Simulation summary

formula & case & method & remark & ¹¹⁵In quadrupolar coupling constant C_Q [MHz] & EFG asymmetry parameter η \\
\hline
amorphous InGaZnO4 (cooled at 3 K/ps) & In atom (bonded to 5 O; to 6 O without the defect; 2.48 Å from the defect) at an O vacancy (charge +2; the missing O was bonded to 2 In and 1 Ga; nearest metals In at 2.5 Å, In at 2.6 Å, Ga at 2.6 Å, Ga at 3.2 Å and Zn at 3.2 Å) & DFT-r2SCAN & such values missed their lab check, which had only other elements; a learned potential made the glass & -254 & 0.40 \\